Formula, Symmetry, System, Theory, Remark, Result
yttrium platinum arsenide Y₃Pt₄As₄, Immm, -, HSEsol, -, calculated electronic band gap 0.00 eV
Li₂ZnGeS₄, Fmm2, -, DFT-r2SCAN, doubtful: it includes the strain energy of another functional's geometry, ΔE relative to the I-4 configuration 20.22 meV/atom
Ga2AlN2As, P63mc, -, rev-vdW-DF2, -, density of states within about 0.4 eV of the Fermi energy 0.181 states/eV per atom
In2Al5P7, R3m, on the lattice of Ga2Al5P7, DFT-r2SCAN, -, directionally averaged hole effective mass (harmonic mean) 0.407 m₀
ordered MnRu₂Si₀.₅Ge₀.₅, P4/mmm, at the lattice parameters of Mn₂Co₄SiGe, DFT-PBEsol, -, avg. NN distance r_NN 2.420 Å; average of the 14 shortest interatomic distances from the Ru site 2.589 Å
Ta-Ni compound Ta₂Ni, I4/mmm, -, DFT-PBEsol, -, second-order elastic constant C44 65.30 GPa
ordered MgS₀.₆₂₅Se₀.₂₅Te₀.₁₂₅, P3m1, -, DFT-r2SCAN, -, calculated electronic band gap 1.77 eV
Hf3AuN, Pm-3m, +2% biaxial strain in the (110) plane, r²SCAN+D3(BJ)-ATM, -, calculated electronic band gap 0.00 eV
Mn-Ni-Ga compound MnNiGa, P6₃/mmc, -, DFT-PBEsol, -, atomic volume 12.1 Å³/atom
Nb3VSe10, Pm, "+2% biaxial strain in the (001) plane, other dimensions held", HSE03, -, calculated electronic band gap 0.35 eV
IrRhPt4Al8, P2/m, -, DFT-r2SCAN, -, enthalpy of formation -1.10 eV per atom
yttrium niobium selenide Y₆NbSe₁₂, R-3, -3% isotropic strain within the (0001) plane, DFT-HSE06, -, density of states within about 0.4 eV of the Fermi energy 0.326 states/eV per atom
Ti-V-Ru compound Ti₃VRu₄, P4/mmm, -, RPA@r²SCAN, doubtful: it includes the strain energy of another functional's geometry, enthalpy of formation -0.63 eV per atom
zirconium nickel palladium phosphide Zr₄NiPd₃P₄, Fmm2, -, SOGGA11, doubtful: it includes the strain energy of another functional's geometry, enthalpy of formation -0.70 eV per atom
NbCrSe5, P21/m, -, r²SCAN+rVV10, -, enthalpy of formation -0.76 eV per atom
InGa₂TeSe₂, P3m1, "+2% equibiaxial strain in (0001), other strain components zero", DFT (LDA), -, calculated electronic band gap 0.00 eV
La-Cu-Zn-Sn compound La₂Cu₃ZnSn₄, P-4m2, -, DFT-r2SCAN, -, density of states within about 0.2 eV of the Fermi energy 0.294 states/eV per atom
Mg5HgSe3Te3, P3m1, -, SevenNet-l3i5 (machine-learned potential), -, incompressibility 36 GPa
A15 Cr3Rh, Pm-3n, -0.5% biaxial strain in the (001) plane, DFT-PBEsol, -, density of states within about 0.2 eV of the Fermi energy 1.571 states/eV per atom; total energy per atom referenced to zero strain 0.969 meV/atom; direction-averaged in-plane stress σ_ip (positive for tension) -2.678 GPa
ordered Cd₀.₅Zn₀.₅S, P3m1, -2% isotropic strain within the (0001) plane, Stillinger-Weber (force field), -, total energy per atom referenced to zero strain 8.535 meV/atom; direction-averaged in-plane stress σ_ip (positive for tension) -3.040 GPa
rubidium lithium copper phosphide RbLiCuP, P2₁/m, -, PET-OMat-S (machine-learned potential), -, incompressibility 26 GPa
Rb₂GeBr₃Cl₂I, Cm, "Cm-ordered, unlike-pair fraction 50%", PBE0, -, strong-absorption onset (α = 10 μm⁻¹) 3.111 eV; R at 589 nm 12.28 %; real part of the complex refractive index at 589 nm 2.079; extinction coefficient at 589 nm 0.011; real part of the complex refractive index at 193 nm 2.639; extinction coefficient at 193 nm 0.225
ordered In₀.₂₅Al₀.₆₂₅Ga₀.₁₂₅Te₀.₅S₀.₅, Cm, "+3.6% equibiaxial strain in (100), other strain components zero", r²SCAN+D3(BJ), -, calculated electronic band gap 0.58 eV
CsHgNO₃Cl₂, P6₃/mmc, -, optB88-vdW, -, conduction-band effective mass 1.00 m₀
potassium calcium lead bromide K₂CaPbBr₆, Fm-3m, -, DFT-r2SCAN, -, strong-absorption onset (α = 10 μm⁻¹) 4.473 eV; R at 589 nm 9.183 %; real part of the complex refractive index at 589 nm 1.870; extinction coefficient at 589 nm 0.000; real part of the complex refractive index at 193 nm 1.795; extinction coefficient at 193 nm 1.419
Si2C3, R3m, -, r²SCAN+rVV10, -, lattice parameter a 2.806 Å; lattice constant c 42.61 Å; mass density 3.162 g/cm³; avg. NN distance r_NN 1.730 Å; shortest C–neighbor distance in the first coordination shell 1.543 Å; distance from carbon to the furthest atom in its first coordination sphere 1.891 Å
ordered Ga₀.₆Al₀.₄P₀.₄Sb₀.₆, I-4m2, at the lattice parameters of Ga₃Al₂As₂Sb₃, MACE-MPA-0 (machine-learned potential), -, second-order elastic constant C44 39.94 GPa; Poisson's ratio ν_H in the Hill approximation 0.239; v_L (polycrystal) 4.520 km/s; shear sound speed (polycrystalline) 2.646 km/s; Θ_D (elastic) 290.5 K
Cs6TeSO8F2, F-43m, -, DFT-PBEsol, doubtful, directionally averaged hole effective mass (harmonic mean) 3.506 m₀
Ta-Nb-Al compound Ta₃Nb₂Al₆, Cmmm, -, DFT-r2SCAN, -, atomic volume 16.5 Å³/atom
ordered CdSe₀.₈Te₀.₂, R3m, -, PET-MAD-S 1.6 (machine-learned potential), without LO-TO splitting, top zone-centre optical mode 194 cm⁻¹
Mn2AlZn, P4/mmm, -, DFT-r2SCAN, -, incompressibility 91 GPa
lanthanum iron aluminum oxide La₃FeAl₂O₉, Cmmm, -, DFT-r2SCAN, -, net magnetic moment μ 0.33 μB/atom